{"formula": "monoclinic zirconia", "sg": "P2₁/c", "case": "Si at the Zr position adjacent to Nb at the Zr position, charge 0, spin 1/2, about C1 symmetry, nucleus: O with 1 Nb at 2.01 Å and 2 Zr at 2.09 to 2.13 Å, 2.01 Å from the atom with the most spin", "xc": "HSE06 hybrid DFT", "isotropic ¹⁷O hyperfine coupling a [MHz]": 1.91, "axial ¹⁷O hyperfine coupling b (A∥ = a + 2b) [MHz]": -4.53, "quadrupole coupling eQVzz/h of ¹⁷O [MHz]": 2.36, "field-gradient asymmetry η": 0.70, "net spin on the atom (in its Voronoi cell) [electrons]": 0.034, "net p spin on the atom (in its PAW sphere) [electrons]": 0.007}
{"formula": "N vacancy with added F near the interface of Si₃N₄ on the polar faces of Al₀.₂₅Ga₀.₇₅N", "case": "1.4 Å deep in Al₀.₂₅Ga₀.₇₅N, measured from interface 1, its cation face (0001) adjoining Si₃N₄", "xc": "HSE06 hybrid DFT", "remark": "one site in one model", "net spin moment (charge state +2) [μB]": 0.00, "length of the F atom's shortest bond, to Ga (charge state +2) [Å]": 2.137, "intrinsic atomic orbital (IAO) charge of the F atom (charge state +2) [e]": -0.44}
{"formula": "monoclinic hafnium oxide", "case": "Hf monovacancy adjacent to W at the Hf position, μ_tot(q = -1) = 1 μB, μ_tot(q = -2) = 0 μB", "xc": "HSE06 hybrid DFT", "remark": "one charge is never the lowest (negative U); such values missed their lab check", "effective phonon energy (charge -1, along the -1/-2 configuration coordinate) [meV]": 29, "relaxation energy (charge -2, from the geometry of charge -1) [eV]": 1.59, "Huang Rhys factor (charge -2, from the geometry of charge -1)": 42, "effective phonon energy (charge -2, along the -1/-2 configuration coordinate) [meV]": 34, "emission width at 0 K (electron capture at charge -1) [eV]": 0.58}
{"formula": "pristine β-Si₃N₄(0001)", "case": "surface N atom (bonded to 2 Si, and to Si of the adsorbate; 0.3 Å below the adsorbate-free surface's top heavy atom) beside intact adsorbed SiHCl3, adsorbate coverage of 0.67 per nm²", "xc": "r2SCAN on r2SCAN+rVV10 geometries", "remark": "the surface is metastable, as it has a lower form; at best metastable, as a reacted form is lower", "Bader charge of N (ground state) [e]": -2.27, "Bader charge of N (with the core hole, counting its charge) [e]": -1.72}
{"formula": "Fe_2 adsorbed on the (2×1) O/W(110) surface with 0.50 ML O in triply coordinated sites", "case": "lowest energy found, reactions with the surface allowed", "xc": "RPBE", "remark": "the same calculation in r2SCAN+rVV10 missed its lab check; it reacts with the surface, and a lower structure may well be missing", "binding energy per atom against isolated adatoms (positive if bound) [eV]": 0.17, "energy per atom relative to the bulk metal [eV]": 1.14, "binding energy per atom against free atoms (positive if bound) [eV]": 3.13}
{"formula": "polar orthorhombic (Pca21) Hf₀.₅Zr₀.₅O₂ with N on 3.12% of the anion sites and compensating vacancies on 1.56% of the O sites", "case": "Hf₁₆Zr₁₆O₆₁N₂ SQS (one configuration), (111) film strained biaxially by +2%, collective polarization reversal, o-t-o path", "xc": "DFT-LDA", "remark": "the same calculation in r2SCAN+rVV10 missed its lab check; real films switch at far lower fields", "intrinsic coercive field from the path's steepest slope (forward) [MV/cm]": 10.9, "intrinsic coercive field from the path's steepest slope (backward) [MV/cm]": 6.7}
{"formula": "supported W_2 cluster on bare RuAl(110)", "case": "lowest-energy structure lying parallel to the surface", "xc": "DFT (PBEsol)", "shortest W-W distance within the cluster [Å]": 2.76, "shortest distance to a surface Ru atom [Å]": 2.35, "net Bader charge on the cluster [e]": 0.00, "net Hirshfeld spin moment on the cluster [μB]": 0.0, "adhesion energy against the free cluster frozen in this shape (positive if bound) [eV]": 11.76}
{"formula": "Ge-substituted GaP (F-43m, P-site dopant fraction 6.25%, dopant concentration 1.5×10²¹ cm⁻³)", "case": "periodic charge-neutral doping, pristine r2SCAN lattice constants, SOC not included", "xc": "r2SCAN meta-GGA", "remark": "not checked against measurements; the mass is rough, as the band is strongly mixed", "band velocity relative to the undoped band's (corrected for the array's band folding, at the Fermi surface)": 1.03}
{"formula": "amorphous gallium zinc oxide with an atomic Ga:Zn ratio of 1:1", "case": "Ga atom (bonded to 5 O at 1.90 to 2.09 Å), quenched structure 7, no defects", "xc": "LAK on r2SCAN geometries", "remark": "such values missed their lab check; a learned potential made the glass", "quadrupole coupling C_Q of ⁷¹Ga [MHz]": -18.7}
{"formula": "θ-alumina", "sg": "C2/m", "case": "Si at the Al position adjacent to Hf at the Al position, lowest formation energy configuration for each q", "xc": "DD-r2SCAN", "remark": "not checked against measurements", "relaxation volume (charge 0) [Å³]": 12.9, "slope of the formation energy with tensile biaxial strain in the (001) plane (charge 0) [meV/%]": -114, "slope of the formation energy with tensile strain under uniaxial stress along [100] (charge 0) [meV/%]": 47}
{"formula": "pre-reactive complex for the protonolysis reaction Al(CH₃O)₂(CH₃) + CH₃OH → Al(CH₃O)₃ + CH₄ in the gas phase", "case": "singlet state", "xc": "ωB97X-D3(BJ)", "entropy at 298 K and 1 bar relative to the separated reactants [J/(mol K)]": -158.5, "total Hirshfeld charge on the first reactant's atoms [e]": -0.27}
{"formula": "(10-10)-oriented AlN surface, otherwise free of adsorbates", "case": "reaction In(CH3)2* → InCH3* + CH3* (decomposition of an adsorbed fragment; the group's CH3 moves to a surface Al atom that is three or more bonds from its site, and its In atom bonds to a surface N atom that is two bonds from its site) at two bonded surface atoms (Al-H and N-In(CH3)2), computational cell spanning 1.23 nm^2", "xc": "r2SCAN+rVV10", "remark": "the saddle may be that of another motion", "C-Al distance at the transition state (a bond that the reaction forms) [Å]": 3.05, "In-N distance at the transition state (a bond that the reaction forms) [Å]": 3.43, "In-C distance at the transition state (a bond that the reaction breaks) [Å]": 2.20}
{"formula": "interstitial carbon near the 4H-SiC(0001)/Al₂O₃ interface", "case": "1.1 Å inside the a-Al₂O₃ layer, measured from interface 1 with the Si-face (0001) of 4H-SiC, charge +2: bonded to 1 Al + 2 O, charge -2: bonded to 3 Al + 1 O", "xc": "HSE06 hybrid DFT", "remark": "one site in one model; includes a wider rearrangement of the stack; the defect moves or rebonds away from this site; not converged with the cell's size; its depth differs with its charge; this method missed its lab check", "transition level above valence band of 4H-SiC (0/-2) [eV]": 2.22, "transition level below conduction band of 4H-SiC (0/-2) [eV]": 0.92, "transition level above valence band of amorphous Al2O3 (0/-2) [eV]": 3.93, "transition level below conduction band of amorphous Al2O3 (0/-2) [eV]": 1.51}
{"formula": "wurtzite AlN co-doped with Li (4.17% of cation sites) and Si (8.33% of cation sites)", "case": "zero stress, single Al₄₂Si₄Li₂N₄₈ SQS, homogeneous polarization switching via the nonpolar h-BN-like phase", "xc": "r2SCAN meta-GGA", "remark": "not checked against measurements", "switching barrier [meV per formula unit]": 239.6, "energy of the reversed state relative to the start, with the dopants left in place [meV per formula unit]": -3.2, "spontaneous polarization (half the charge switched along c) [μC/cm²]": 135.7}
{"formula": "NH₂O⁻ attack on a Ge(OH)₃-SiH₃ cluster representing SiGe with Ge–Si bond rupture in aqueous medium", "case": "1 M etchant, 3 more waters treated explicitly, associative channel", "xc": "ωB97M-V/SMD//B3LYP-D4", "remark": "this method missed its lab check", "electronic energy of the product complex relative to the separated reactants [kJ/mol]": -99.2}
{"formula": "otherwise hydrogen-passivated Si₀.₅Ge₀.₅(001)-2×1 surface", "case": "band of the Si-Ge stretch of GeH3 bonded to Si (mixed with the motion of the slab's own bonds; 2 modes per cell) at the reacting site after the step Ge2H6(g) → GeH3* + GeH3* (at the two atoms of one dimer (bare Si and bare Si)), slab model with a cell area of 2.5 nm²", "xc": "DFT (PBEsol)", "remark": "not checked against measurements; the product may have lower forms; rough, from few k-points", "infrared intensity (per cell, summed over both in-plane directions) [km/mol]": 8.0}